First-principles data

## hydrolytic Si–N scission by liquid H2O in a Si(NH$_2$)$_3$-NH$_2$ cluster representing silicon nitride, in neat water with 3 additional explicit waters, associative route
ωB97M-V/C-PCM//B3LYP-D4 results
remark: this method missed its lab check; ωB97M-V's Si-N barriers are far below those from measured etch rates
effective activation Gibbs energy at 25 °C (maximum rise above the lowest preceding minimum, reactants included): 78.3 kJ mol⁻¹
per-bond log10 TST rate (rate in s⁻¹) in water alone at T = 25 °C: -0.9

## zirconium(III) nitride [Fm$\bar{3}$m], randomly distributed substitutional C on N sites, 2.9 defects per 100 lattice sites, i.e. 6% of the N sublattice
r2SCAN on PBEsol geometries results
approximate Zr share of the projected DOS at the Fermi level: 82 %
approximate N share of the projected DOS at the Fermi level: 17 %
approximate C share of the projected DOS at the Fermi level: 1 %

## elemental rhodium [Fm$\bar{3}$m], vacancy-mediated gold diffusion on the rhodium sublattice, path: the lowest for long-range travel
r²SCAN results
remark: the same calculation in PBEsol missed its lab check
migration volume (positive if pressure raises the barrier): 3.0 Å^3
strain derivative of the migration barrier for biaxial strain in the (111) plane (tensile positive), minimum over orientations: -96 meV/%
strain derivative of the migration barrier for biaxial strain in the (111) plane (tensile positive), maximum over orientations: -56 meV/%
min. dE_m/dε over orientations (uniaxial stress ∥ [100], tensile ε > 0): -132 meV/%
highest change in migration barrier per unit tensile strain over all orientations, uniaxial stress along [100]: 42 meV/%

## amorphous HfO$_2$ surface with OH at an areal density of 6.7 nm⁻², N atom (in C8H25HfN4; bonded to 2 C and Hf, and to Hf of the surface) of reacted Hf(NMe2)4 (turned into C8H25HfN4 (with H from the slab, on Hf and O)), surface coverage 0.84 nm⁻²
HSE06 ΔSCF on r2SCAN+rVV10 geometries results
remark: its lab check passed, but had no case like this; one small patch, and a learned potential made the glass; other products may be lower
N 1s binding energy (referenced to the vacuum level of the adsorbate-free surface, calibrated to one measured line): 402.55 eV

## electron-induced loss of a singly charged chlorine cation from gas-phase InCl$_3$(NH$_3$) leaving neutral InCl$_2$(NH$_3$) and 2 free electrons
ωB97M-V//ωB97X-D3(BJ) results
remark: not checked against measurements
thermochemical reaction threshold ΔE(0 K): 17.01 eV

## amorphous InGaZnO4 of low density (5.24 g/cm³), O atom (bonded to 2 In and 1 Zn at 1.92 to 2.13 Å), defect-free, quenched sample 4
LAK on r2SCAN geometries results
remark: such values missed their lab check; a learned potential made the glass
electric quadrupole coupling constant C_Q of the O-17 nucleus: 5.80 MHz

## wurtzite ZnO doped with Ti (2.08% of cation sites), charge-compensated by cation vacancies (2.08% of cation sites), stress-free, Zn$_{46}$TiO$_{48}$ SQS supercell, one configuration
HSE06 results
remark: the same calculation in r2SCAN+rVV10 missed its lab check
ion-clamped dielectric constant perpendicular to c: 3.70
optical dielectric constant along the c-axis: 3.75

## the gas-phase dissociative electron attachment e⁻ + CHF2I → CHFI⁻ + F
B2GP-PLYP-D3(BJ)//ωB97X-D3(BJ) results
remark: not checked against measurements
thermochemical reaction threshold ΔE(0 K): 3.40 eV

## the reaction MoOI* → MoI* + O* on Si-terminated hexagonal MoSi2(10-11)
optB88-vdW//rev-vdW-DF2 results
remark: the same calculation in rev-vdW-DF2 missed its lab check
E$_a$ from the adsorbed reactant: 0.50 eV

## β-Si3N4(0001) with 6.0 OH and 6.0 NH per nm², reaction O-[C3H9Si]* + Hf(NMe2)4 → O-Hf(NMe2)3* + [C3H9Si]NMe2 (Hf(NMe2)4 = tetrakis(dimethylamido)hafnium) at a full inhibitor layer of (dimethylamino)trimethylsilane (bound by SiMe3(NMe2) + H* → SiC3H9* + C2H7N; 2.0 per nm²), 1.50 nm² cell, gas at 10 Pa
transition-state theory on ωB97M-V//r2SCAN+rVV10 results
remark: not checked against measurements; from a constrained structure, not a true saddle; the slab has a lower form; with estimated vibrations
lg(r$_{net}$ / s⁻¹) per site, competing pathways excluded, T = 150 °C: -22.2
lg(r$_{net}$ / s⁻¹) per site, competing pathways excluded, T = 250 °C: -18.5
lg(r$_{net}$ / s⁻¹) per site, competing pathways excluded, T = 350 °C: -16.0

## α-quartz SiO2 [P3221], C on O's site next to C on O's site, charge -1, spin 1/2, about C1 symmetry, nucleus: Si with 3 O at 1.62 to 1.64 Å and 1 C at 1.80 Å, 1.8 Å from the atom with the most spin
PBEsol on HSE06 geometries results
spin-up minus spin-down electron count in the atom's Voronoi cell: 0.030 electrons

## SiHBr$_2$* on Mo(110)
r2SCAN+rVV10//rev-vdW-DF2 results
remark: the same calculation in rev-vdW-DF2 missed its lab check; some starts fell apart, so it may be short-lived
formation energy E$_f$ with respect to gaseous HBr, SiH$_4$ and H$_2$: -3.87 eV

## RuI$_2$⁻ + I dissociation channel of electron attachment to an isolated RuI$_3$ molecule
CCSD(T)//ωB97X-D3(BJ) results
remark: not checked against measurements
thermochemical reaction threshold ΔE(0 K): -1.35 eV

## 8-layer stack of H-MoTe2 in AbA BcB CaC AbA BcB CaC AbA BcB stacking, sites labeled bottom to top, uppercase for anions and lowercase for cations
optB86b-vdW results
remark: not checked against measurements
average electrostatic potential at the atoms of layer 8 relative to those of layer 7 (layers numbered from the bottom): -63.2 mV

## gas-phase ion-pair formation e⁻ + Zn(MeCp) → Zn⁺ + MeCp⁻ + e⁻
CCSD(T)//ωB97X-D3(BJ) results
remark: not checked against measurements
thermochemical reaction threshold ΔE(0 K): 8.59 eV

## precursor complex for gas-phase conversion of MoO$_2$Br$_2$ and Si(OSiH$_3$)$_3$ into MoO$_2$Br and SiBr(OSiH$_3$)$_3$, doublet; second reactant: a molecular model of an E′ centre, which is a threefold Si with an unpaired electron; surface modeled: silica
ωB97M-V//ωB97X-D3(BJ) results
remark: not checked against measurements
H$_{rel}$ (298 K, separated reactants as zero): -31.1 kJ mol⁻¹

## pair of neutral V and Zr atoms in vacuum, b = 0 trajectory on the lowest electronic state found, as a function of relative translational energy
scalar-relativistic MP2 results
remark: not checked against measurements; less sure, as one determinant describes the pair poorly
minimum approach distance at an energy of 300 eV: 0.801 Å

## gaseous GeCl2(NEtMe)⁺, singlet, cation of: dichloro(ethylmethylamido)germanium
ωB97X-D3(BJ) results
remark: the ion is at best metastable
zero-point energy correction: 3.141 eV

## protonolysis reaction WO$_2$Cl$_2$(g) + N$_2$H$_4$(g) → WO$_2$(NH$_2$NH)Cl(g) + HCl(g)
ωB97M-V//ωB97X-D3(BJ) results
Eckart transmission coefficient for the highest-energy transition state at 100 °C: 1.3
Eckart transmission coefficient for the highest-energy transition state at 200 °C: 1.2
Eckart transmission coefficient for the highest-energy transition state at 300 °C: 1.1
Eckart transmission coefficient for the highest-energy transition state at 400 °C: 1.1

## dititanium nitride [P4$_2$/mnm], fluorine interstitial, F incorporated from HF with loss of H$_2$, at its preferred site coordinated to 6 Ti and 2 N
PBEsol on rescaled r2SCAN geometries results
remark: not checked against measurements
E$_{sol}$ (no ZPE): 0.30 eV
energy of solution corrected for zero-point vibrations using r2SCAN frequencies: 0.24 eV

## clean Ru(0001), surface Ru atom (bonded to 9 Ru, and to Cl of the adsorbate; level with the adsorbate-free surface's top heavy atom; one of 7 alike) beside the adsorbed product of the step TiCl4 → TiCl3* + Cl*, surface coverage 0.99 nm⁻²
PBEsol ΔSCF on r2SCAN+rVV10 geometries results
remark: its lab check passed, but had no case like this; the product may have lower forms
Ru 3d5/2 binding energy (referenced to the Fermi level, calibrated to one measured line): 279.72 eV
Ru 3d5/2 chemical shift referenced to the substrate's own Ru 3d5/2 line: -0.27 eV

## WC [P-6m2], free-standing 2.98 nm thick (0001) film, 21 atomic layers, both faces W-terminated
r²SCAN results
remark: this method missed its lab check on elements' work functions
work function: 5.13 eV

## gaseous RuBr2(CO)4, name: dibromotetracarbonylruthenium
ωB97M-V//ωB97X-D3(BJ) results
Ru 4d character of the added electron's orbital in the dissociated anion: 45 %
C 2p character of the added electron's orbital in the dissociated anion: 15 %
C 2s character of the added electron's orbital in the dissociated anion: 14 %
Br 4p character of the added electron's orbital in the dissociated anion: 12 %
O 2p character of the added electron's orbital in the dissociated anion: 7 %
fraction of the fragmented anion's excess-electron orbital lying outside the occupied free-atom shells: 6 %

## cubic SiC (3C, F-43m) with 6.25% of the silicon atoms replaced by tellurium (3.0×10²¹ cm⁻³), neutral dopants arranged periodically, fixed undoped r2SCAN cell, without spin-orbit interaction
LAK on r2SCAN geometries results
remark: not checked against measurements
Fermi level relative to the conduction band minimum in the rigid-band model of the undoped host with the same number of electrons: 1.380 eV
electronic density of states at E$_F$ from the undoped band structure, rigidly filled with the same number of conduction electrons: 8.2e+21 per eV per cm³

## a-In–Ga–Zn–O with cation ratio In:Ga:Zn = 1:3:2, Zn atom (neighbours O at 1.91, 1.96, 1.97 and 2.11 Å; nearest metal Ga at 3.07 Å; 3.98 Å from the defect) at an O vacancy (charge +2; the missing O was bonded to 2 In, 1 Ga and 1 Zn; nearest metals Ga at 2.1 Å, In at 2.3 Å, Zn at 2.5 Å, In at 2.7 Å and Ga at 3.6 Å)
LAK on r2SCAN geometries results
remark: such values missed their lab check; a learned potential made the glass; includes a lasting rearrangement of the glass
⁶⁷Zn quadrupole coupling C_Q (eQV_zz/h): -18.6 MHz
asymmetry parameter of the nuclear quadrupole interaction: 0.59

## adsorbed CH$_3$ on the (111) surface of nickel, 0.85 nm² surface supercell
RPBE//rev-vdW-DF2 results
remark: not checked against measurements
adsorption energy per adsorbate averaged over the adlayer, 9.4 per square nanometre, negative if bound: -1.08 eV
adsorption energy per adsorbate averaged over the adlayer, 10.6 per square nanometre, negative if bound: -0.87 eV

## Si-terminated NbSi$_2$(10$\bar{1}$2) slab with adsorbed cyclo[CCHCHCHCH]
optB88-vdW//rev-vdW-DF2 results
remark: the same calculation in rev-vdW-DF2 missed its lab check; the surface itself rearranges
formation energy relative to CH$_4$(g) and H$_2$(g): 5.06 eV

## Mg2Au [Pnma], r2SCAN structure, axes b < a < c
r²SCAN results
average Fermi velocity: 10.9 ×10⁵ m/s

## elemental tantalum [Im$\bar{3}$m], under (110)[001] shear, all other stress components relaxed
r²SCAN results
lowest phonon frequency on a small supercell's q-grid at shear strain γ = 10.5% (zone-center acoustic modes omitted, negative for an unstable mode): 0.56 THz
lowest phonon frequency on a small supercell's q-grid at shear strain γ = 14% (zone-center acoustic modes omitted, negative for an unstable mode): 0.39 THz

## gaseous (tert-butyl)tris(dimethylamido)tin (Sn(tBu)(NMe2)3), C atom (bonded to 3 H and C; one of 3 alike), molecule in isolation
r2SCAN+rVV10 results
length of the shortest carbon–hydrogen bond: 1.09 Å
length of the longest carbon–hydrogen bond: 1.10 Å
bonded C–C distance: 1.52 Å

## a free-standing (101) film of 4 cation layers cut from anatase (I41/amd) TiO2, 2×1 cell, with 5 H2O taken up on each face per 39 Å² cell
LDA on r2SCAN+rVV10 geometries results
remark: the same calculation in r2SCAN+rVV10 missed its lab check
specific surface energy (mean of both faces, relative to the crystal and free H2O at 0 K): -1.61 J/m2
energy of adsorption on the initially bare film, per H$_2$O (negative when energetically favoured): -1.154 eV

## amorphous In-Ga-Zn oxide (In:Ga:Zn = 3:2:1), O atom (bonded to 1 In, 2 Ga and 1 Zn; 2.89 Å from the defect) at an O vacancy holding one H (charge -1; as H on metal; the missing O was bonded to 2 In and 2 Ga; nearest metals In at 2.0 Å, In at 2.3 Å, Ga at 2.3 Å, Ga at 2.3 Å and In at 2.9 Å)
r²SCAN results
remark: such values missed their lab check; a learned potential made the glass; it may ionize in a larger cell; metals trap two of the electrons, and in HSE06 such forms are almost never as stable as charge +1
electric quadrupole coupling constant C_Q of the O-17 nucleus: 3.07 MHz
asymmetry parameter of the nuclear quadrupole interaction: 0.20